* protonolysis channel of the gas-phase TiBr4 + CH3C(O)OH reaction leading to Ti(CH3C(O)O)Br3 + HBr: PW6B95-D3(BJ)//ωB97X-D3(BJ) (remark: the same calculation in ωB97M-V missed its lab check on transition metals' reaction enthalpies) ΔH of reaction at 298 K 10.7 kJ mol⁻¹
* the gas-phase protolysis YCp3 + CH3OH → Y(CH3O)Cp2 + CpH: r2SCAN-D4//ωB97X-D3(BJ) (remark: the same calculation in ωB97M-V missed its lab check on transition metals' reaction enthalpies) ΔH of reaction at 298 K 8.7 kJ mol⁻¹
* reaction of WCl4F with HF to form WCl3F2 and HCl in the gas phase: r2SCAN-D4//ωB97X-D3(BJ) (remark: the same calculation in ωB97M-V missed its lab check on transition metals' reaction enthalpies; strong spin-orbit coupling is left out) ΔH of reaction at 298 K -19.2 kJ mol⁻¹
* bimolecular gas-phase addition step H2S + WO2Cl2 → WO(OH)(SH)Cl2: ωB97M-V//ωB97X-D3(BJ) (remark: not checked against measurements) ΔH of reaction at 298 K -12.1 kJ mol⁻¹, Gibbs free energy of reaction at 100 °C and 1 bar 43.4 kJ mol⁻¹, Gibbs free energy of reaction at 200 °C and 1 bar 58.2 kJ mol⁻¹, Gibbs free energy of reaction at 300 °C and 1 bar 72.7 kJ mol⁻¹, Gibbs free energy of reaction at 400 °C and 1 bar 87.0 kJ mol⁻¹
* gas-phase ligand exchange Ir(Me-amd)(CO)2 + AlCl3 → IrCl(CO)2 + Al(Me-amd)Cl2, Me-amd: N,N'-dimethylacetamidinate: PW6B95-D3(BJ)//ωB97X-D3(BJ) (remark: not checked against measurements) ΔH of reaction at 298 K -7.0 kJ mol⁻¹
* reaction of Ga(C2H5)2I with HI to form Ga(C2H5)I2 and C2H6 in the gas phase: r2SCAN-D4//ωB97X-D3(BJ) ΔH of reaction at 298 K -145.5 kJ mol⁻¹
* exchange reaction GeH4(g) + Al(CH3)2Cl(g) → GeH3Cl(g) + AlH(CH3)2(g): PW6B95-D3(BJ)//ωB97X-D3(BJ) (remark: not checked against measurements) ΔH of reaction at 298 K 105.9 kJ mol⁻¹
* exchange reaction AlHF2(g) + BH3(g) → AlH2F(g) + BH2F(g): PBE0-D3(BJ)//ωB97X-D3(BJ) (remark: not checked against measurements) ΔH of reaction at 298 K 30.9 kJ mol⁻¹
* gas-phase protolysis NiCp2 + HBr → NiCpBr + CpH: PW6B95-D3(BJ)//ωB97X-D3(BJ) (remark: the same calculation in ωB97M-V missed its lab check on transition metals' reaction enthalpies) ΔH of reaction at 298 K -3.7 kJ mol⁻¹
* exchange reaction Rh(CH2CHCH2)(CO)2(g) + In(CH3)3(g) → Rh(CH3)(CO)2(g) + In(CH2CHCH2)(CH3)2(g): ωB97M-V//ωB97X-D3(BJ) (remark: not checked against measurements) ΔH of reaction at 298 K 158.0 kJ mol⁻¹, Gibbs free energy of reaction at 100 °C and 1 bar 147.9 kJ mol⁻¹, Gibbs free energy of reaction at 200 °C and 1 bar 145.5 kJ mol⁻¹, Gibbs free energy of reaction at 300 °C and 1 bar 143.2 kJ mol⁻¹, Gibbs free energy of reaction at 400 °C and 1 bar 140.9 kJ mol⁻¹
* reaction of WH2Br3 with H2 to form WH3Br2 and HBr in the gas phase: PW6B95-D3(BJ)//ωB97X-D3(BJ) (remark: the same calculation in ωB97M-V missed its lab check on transition metals' reaction enthalpies; strong spin-orbit coupling is left out) ΔH of reaction at 298 K 111.3 kJ mol⁻¹
* reaction of Ti(NH2)2I2 with NH3 to form Ti(NH2)3I and HI in the gas phase: r2SCAN-D4//ωB97X-D3(BJ) (remark: the same calculation in ωB97M-V missed its lab check on transition metals' reaction enthalpies) ΔH of reaction at 298 K 69.3 kJ mol⁻¹
* oxidative addition IrCl3(g) + CH4(g) → IrH(CH3)Cl3(g): r2SCAN-D4//ωB97X-D3(BJ) (remark: the same calculation in ωB97M-V missed its lab check on transition metals' reaction enthalpies; a species has a lower, rearranged form; strong spin-orbit coupling is left out) ΔH of reaction at 298 K -2.1 kJ mol⁻¹
* homogeneous gas reaction GeH4 + CF3 → GeH3 + CHF3 (abstraction route): ωB97M-V//ωB97X-D3(BJ) ΔH of reaction at 298 K -90.4 kJ mol⁻¹, Gibbs free energy of reaction at 100 °C and 1 bar -93.2 kJ mol⁻¹, Gibbs free energy of reaction at 200 °C and 1 bar -93.9 kJ mol⁻¹, Gibbs free energy of reaction at 300 °C and 1 bar -94.5 kJ mol⁻¹, Gibbs free energy of reaction at 400 °C and 1 bar -95.0 kJ mol⁻¹
* exchange reaction GeCl3CH2CH3(g) + Zn(C2H5)2(g) → GeCl2(CH2CH3)2(g) + Zn(C2H5)Cl(g): PW6B95-D3(BJ)//ωB97X-D3(BJ) (remark: not checked against measurements) ΔH of reaction at 298 K -101.2 kJ mol⁻¹
* the gas-phase protolysis TiH(CH3)Cl2 + H2 → TiH2(CH3)Cl + HCl: ωB97M-V//ωB97X-D3(BJ) (remark: this method missed its lab check on transition metals' reaction enthalpies) ΔH of reaction at 298 K 188.2 kJ mol⁻¹, Gibbs free energy of reaction at 100 °C and 1 bar 177.6 kJ mol⁻¹, Gibbs free energy of reaction at 200 °C and 1 bar 175.0 kJ mol⁻¹, Gibbs free energy of reaction at 300 °C and 1 bar 172.5 kJ mol⁻¹, Gibbs free energy of reaction at 400 °C and 1 bar 170.0 kJ mol⁻¹
* the gas-phase ligand exchange RuOF4 + Al(CH3)2Cl → RuOClF3 + Al(CH3)2F: r2SCAN-D4//ωB97X-D3(BJ) (remark: not checked against measurements) ΔH of reaction at 298 K -57.7 kJ mol⁻¹
* the gas-phase protolysis Pt(CH3O)Cl(CO)2 + CH3OH → Pt(CH3O)2(CO)2 + HCl: PBE0-D3(BJ)//ωB97X-D3(BJ) (remark: the same calculation in ωB97M-V missed its lab check on transition metals' reaction enthalpies) ΔH of reaction at 298 K 81.6 kJ mol⁻¹
* exchange reaction PtF6(g) + SiH2Cl2(g) → PtHF5(g) + SiHCl2F(g): PW6B95-D3(BJ)//ωB97X-D3(BJ) (remark: not checked against measurements; a species has a lower, rearranged form; strong spin-orbit coupling is left out) ΔH of reaction at 298 K -244.2 kJ mol⁻¹
* the gas-phase protolysis Ta(CH3)3Cl2 + HBr → Ta(CH3)3BrCl + HCl: PW6B95-D3(BJ)//ωB97X-D3(BJ) (remark: the same calculation in ωB97M-V missed its lab check on transition metals' reaction enthalpies) ΔH of reaction at 298 K 3.5 kJ mol⁻¹
* the gas-phase ligand exchange Mo((CH3)3CN)2(N(CH3)2)2 + AlH(CH3)2 → MoH((CH3)3CN)2(N(CH3)2) + Al(N(CH3)2)(CH3)2: PBE0-D3(BJ)//ωB97X-D3(BJ) (remark: not checked against measurements) ΔH of reaction at 298 K -36.2 kJ mol⁻¹
* reaction of ScBrF2 with HF to form ScF3 and HBr in the gas phase: ωB97M-V//ωB97X-D3(BJ) (remark: this method missed its lab check on transition metals' reaction enthalpies) ΔH of reaction at 298 K -15.7 kJ mol⁻¹, Gibbs free energy of reaction at 100 °C and 1 bar -13.7 kJ mol⁻¹, Gibbs free energy of reaction at 200 °C and 1 bar -13.3 kJ mol⁻¹, Gibbs free energy of reaction at 300 °C and 1 bar -12.9 kJ mol⁻¹, Gibbs free energy of reaction at 400 °C and 1 bar -12.5 kJ mol⁻¹
* exchange reaction AlH2(C2H5)(g) + BH3(g) → AlH3(g) + BH2CH2CH3(g): PW6B95-D3(BJ)//ωB97X-D3(BJ) (remark: not checked against measurements) ΔH of reaction at 298 K -21.9 kJ mol⁻¹
* gas-phase silylation Pt(CH3)3Cp + SiH4 → Pt(SiH3)(CH3)2Cp + CH4: ωB97M-V//ωB97X-D3(BJ) (remark: not checked against measurements) ΔH of reaction at 298 K -125.4 kJ mol⁻¹, Gibbs free energy of reaction at 100 °C and 1 bar -121.7 kJ mol⁻¹, Gibbs free energy of reaction at 200 °C and 1 bar -120.4 kJ mol⁻¹, Gibbs free energy of reaction at 300 °C and 1 bar -119.1 kJ mol⁻¹, Gibbs free energy of reaction at 400 °C and 1 bar -117.7 kJ mol⁻¹